trigonal WReS2Se2 [P3m1, #156] by PBE+D3(BJ) → a-axis length 3.188 angstrom, unit cell dimension c 12.50 angstrom, ρ 8.940 g/cm3, average nearest-neighbor distance 2.442 angstrom
tetragonal ScGeSbTe4 [I-4m2, #119] by PET-OMAD-S (machine-learned potential) → lowest q = 0 optical phonon frequency ν_opt (minus sign if imaginary) -61.41 cm-1
tetragonal YPbPS [P4/mmm, #123], under biaxial strain of -4.5% in the (001) plane by MACE-MPA-0 (machine-learned potential) (remark: without LO-TO splitting) → top zone-centre optical mode 246 cm-1
Pb2TiSnO6 [Pmm2] by hybrid DFT (HSE06) → computed band gap E_g 3.1 eV
trigonal Ru6CN2 [P312, #149] by DFT (r2SCAN) (remark: doubtful: it includes the strain energy of another functional's geometry) → ΔH_f 0.3 eV per atom
GaTe, sheet, +4% uniaxial strain in its plane, at right angles to a shortest lattice vector by DFT-PBEsol → average electron effective mass 0.21 mₑ
MoSe2, 2D form, uniaxial strain of +1% in the sheet plane, transverse to the shortest primitive vector by hybrid DFT (HSE06) → electron affinity (EA) 3.7 eV
wurtzite ZnTe, under biaxial strain of +1.5% in the (0001) plane by PET-MAD-S 1.6 (machine-learned potential) → strain energy 3.942 meV per atom, mean in-plane normal stress in the tension-positive convention 1.442 GPa